formula  case  functional  remark  result
clean SrO-terminated tetragonal SrTiO3(001) surface after substitution of 7.4 O nm⁻² by 2 Cl each  reaction O(surface) + 2 HCl(g) → 2 Cl(surface) + H2O(g), simulation cell with a 1.21 nm² cross-section parallel to the surface  rev-vdW-DF2//r2SCAN+rVV10  not checked against measurements; a rebuilt layer, which a real surface needn't reach  mean reaction energy between zero coverage and this coverage -1.91 eV; ΔE_r averaged over the coverage interval starting at 5.0 nm⁻² and ending at this coverage -1.08 eV
pristine rutile SnO2(110) after adsorption of 7.0 HF/nm²  reaction HF(g) → HF(surface, split or whole), simulation cell with a 1.29 nm² cross-section parallel to the surface  HSE06//r2SCAN+rVV10  not checked against measurements; sensitive to the slab's thickness  mean reaction energy between zero coverage and this coverage -1.38 eV; ΔE_r averaged over the coverage interval starting at 4.7 nm⁻² and ending at this coverage -0.57 eV
initially bare rutile TiO2(110), after replacing 1.7 O per nm² by S  reaction O(surface) + 1/2 S2(g) → S(surface) + 1/2 O2(g), simulation cell with a 1.15 nm² cross-section parallel to the surface  rev-vdW-DF2//r2SCAN+rVV10  not checked against measurements; sensitive to the slab's thickness  mean reaction energy between zero coverage and this coverage 2.33 eV
clean Nb(110) surface after uptake of 9.8 O atoms/nm²  reaction O(g) → O(surface), simulation cell with a 0.92 nm² cross-section parallel to the surface  rev-vdW-DF2//r2SCAN+rVV10  r2SCAN+rVV10 missed its lab check  mean reaction energy between zero coverage and this coverage -7.82 eV
initially bare GaN(10-10) after substitution of 4.1 N per nm², each by 3 Br  reaction N(surface) + 3/2 Br2(g) → 3 Br(surface) + 1/2 N2(g), simulation cell with a 0.99 nm² cross-section parallel to the surface  r2SCAN+rVV10  not checked against measurements; a rebuilt layer, which a real surface needn't reach  mean reaction energy between zero coverage and this coverage -4.17 eV
initially bare Si(100), with buckled dimers (p(2×2)), after adsorbing 3.4 I per nm²  reaction HI(g) → I(surface) + 1/2 H2(g), 1.18 nm² cell  HSE06//r2SCAN+rVV10  r2SCAN+rVV10 missed its lab check on metals  mean reaction energy between zero coverage and this coverage -1.75 eV
initially bare Au(111), after adsorbing 10.3 Cl per nm²  reaction Cl(g) → Cl(surface), 0.87 nm² cell  rev-vdW-DF2//r2SCAN+rVV10  r2SCAN+rVV10 missed its lab check; a rebuilt layer, which a real surface needn't reach  mean reaction energy between zero coverage and this coverage -2.23 eV
clean Ag(111) surface after uptake of 3.5 S atoms/nm²  reaction S(g) → S(surface), simulation cell with a 0.86 nm² cross-section parallel to the surface  r2SCAN+rVV10  this method missed its lab check  mean reaction energy between zero coverage and this coverage -3.85 eV
initially clean monoclinic WO3(001) with 5.5 × 10¹⁴ O atoms per cm² replaced, each by 2 Cl atoms  reaction O(surface) + 2 HCl(g) → 2 Cl(surface) + H2O(g), simulation cell with a 1.08 nm² cross-section parallel to the surface  r2SCAN+rVV10  not checked against measurements; a rebuilt layer, which a real surface needn't reach  mean reaction energy between zero coverage and this coverage -0.14 eV; ΔE_r averaged over the coverage interval starting at 3.7 nm⁻² and ending at this coverage 1.06 eV
initially bare Ru(10-10), after adsorbing 4.4 I per nm²  reaction I(g) → I(surface), 0.92 nm² cell  RPBE//r2SCAN+rVV10  r2SCAN+rVV10 missed its lab check; r2SCAN+rVV10's magnetism here may be an artefact  mean reaction energy between zero coverage and this coverage -2.90 eV
initially clean α-Al2O3(1-102) surface after adsorption of 8.2 HBr molecules per nm²  reaction HBr(g) → HBr(surface, split or whole), simulation cell with a 1.22 nm² cross-section parallel to the surface  RPBE//r2SCAN+rVV10  not checked against measurements; a rebuilt layer, which a real surface needn't reach  mean reaction energy between zero coverage and this coverage -0.85 eV; ΔE_r averaged over the coverage interval starting at 6.6 nm⁻² and ending at this coverage -0.29 eV
4H-SiC(000-1) with one H on each top C atom, after adsorbing 1.0 O per nm²  reaction H2O(g) → O(surface) + H2(g), simulation cell with a 0.98 nm² cross-section parallel to the surface  rev-vdW-DF2//r2SCAN+rVV10  r2SCAN+rVV10 missed its lab check on metals; a rebuilt layer, which a real surface needn't reach; on the hexagonally stacked one of this polytype's two terraces  mean reaction energy between zero coverage and this coverage 0.53 eV
initially bare NiAl(110), after adsorbing 4.3 N per nm²  reaction 1/2 N2(g) → N(surface), 0.92 nm² cell  r2SCAN+rVV10  this method missed its lab check; a rebuilt layer, which a real surface needn't reach  mean reaction energy between zero coverage and this coverage -0.37 eV; ΔE_r averaged over the coverage interval starting at 1.1 nm⁻² and ending at this coverage -0.32 eV
β-Si3N4(10-10) (4.5 NH2/nm², 4.5 NH/nm²) after Cl substitution of 3.0 NH2/nm²  reaction NH2(surface) + HCl(g) → Cl(surface) + NH3(g), simulation cell with a 1.32 nm² cross-section parallel to the surface  rev-vdW-DF2//r2SCAN+rVV10  not checked against measurements  mean reaction energy between zero coverage and this coverage -0.22 eV; ΔE_r averaged over the coverage interval starting at 1.5 nm⁻² and ending at this coverage -0.16 eV
clean W(110) surface after uptake of 1.2 I atoms/nm²  reaction I(g) → I(surface), simulation cell with a 0.85 nm² cross-section parallel to the surface  rev-vdW-DF2//r2SCAN+rVV10  r2SCAN+rVV10 missed its lab check  mean reaction energy between zero coverage and this coverage -3.60 eV
initially unpassivated cubic TaN(100) with oxygen adsorbed to an areal density of 20.8 atoms/nm²  reaction O(g) → O(surface), simulation cell with a 0.77 nm² cross-section parallel to the surface  r2SCAN+rVV10  not checked against measurements; a rebuilt layer, which a real surface needn't reach; r2SCAN+rVV10's magnetism here may be an artefact; the slab may be too thin; the starting surface has a lower form  mean reaction energy between zero coverage and this coverage -7.22 eV
hydroxylated m-HfO2(001) (7.6 bridging OH nm⁻²) after exchange of 3.8 OH nm⁻² for Br  reaction OH(surface) + HBr(g) → Br(surface) + H2O(g), simulation cell with a 1.05 nm² cross-section parallel to the surface  rev-vdW-DF2//r2SCAN+rVV10  not checked against measurements  ΔE_r averaged over the coverage interval starting at 1.9 nm⁻² and ending at this coverage 0.03 eV
clean Pd(111) surface after uptake of 5.1 O atoms/nm²  reaction O(g) → O(surface), simulation cell with a 0.79 nm² cross-section parallel to the surface  RPBE//r2SCAN+rVV10  r2SCAN+rVV10 missed its lab check; a rebuilt layer, which a real surface needn't reach; its electronic state is in doubt; r2SCAN+rVV10's magnetism here may be an artefact  mean reaction energy between zero coverage and this coverage -3.64 eV
initially bare hexagonal La2O3(0001) after adsorption of 5.8 HCl per nm²  reaction HCl(g) → HCl(surface, split or whole), simulation cell with a 1.20 nm² cross-section parallel to the surface  r2SCAN+rVV10  not checked against measurements; a rebuilt layer, which a real surface needn't reach  mean reaction energy between zero coverage and this coverage -2.26 eV; ΔE_r averaged over the coverage interval starting at 3.3 nm⁻² and ending at this coverage -2.14 eV
initially bare rutile GeO2(110), after replacing 0.9 O per nm² by 2 Cl each  reaction O(surface) + 2 HCl(g) → 2 Cl(surface) + H2O(g), 1.07 nm² cell  rev-vdW-DF2//r2SCAN+rVV10  not checked against measurements; sensitive to the slab's thickness  mean reaction energy between zero coverage and this coverage -1.08 eV
α-quartz SiO2(10-10) with 7.6 vicinal silanols per nm², after adsorbing 6.1 HCl per nm²  reaction HCl(g) → HCl(surface, split or whole), simulation cell with a 1.31 nm² cross-section parallel to the surface  HSE06//r2SCAN+rVV10  not checked against measurements  mean reaction energy between zero coverage and this coverage -0.19 eV; ΔE_r averaged over the coverage interval starting at 4.6 nm⁻² and ending at this coverage -0.15 eV
C54-TiSi2(001), restructured from the clean surface, after adsorbing 0.6 S per nm²  reaction 1/2 S2(g) → S(surface), simulation cell with a 1.57 nm² cross-section parallel to the surface  RPBE//r2SCAN+rVV10  not checked against measurements; a rebuilt layer, which a real surface needn't reach  mean reaction energy between zero coverage and this coverage -2.39 eV
diamond(100)-(2×1), with one H on each dimer atom, after replacing 4.0 H per nm² by Cl  reaction H(surface) + HCl(g) → Cl(surface) + H2(g), simulation cell with a 1.01 nm² cross-section parallel to the surface  HSE06//r2SCAN+rVV10  r2SCAN+rVV10 missed its lab check on metals  mean reaction energy between zero coverage and this coverage 0.90 eV; ΔE_r averaged over the coverage interval starting at 1.0 nm⁻² and ending at this coverage 0.91 eV
initially clean α-MoO3(010) surface after adsorption of 1.5 HCl molecules per nm²  reaction HCl(g) → HCl(surface, split or whole), simulation cell with a 1.29 nm² cross-section parallel to the surface  r2SCAN+rVV10  not checked against measurements; the slab may be too thin  mean reaction energy between zero coverage and this coverage -0.23 eV; ΔE_r averaged over the coverage interval starting at 0.8 nm⁻² and ending at this coverage -0.26 eV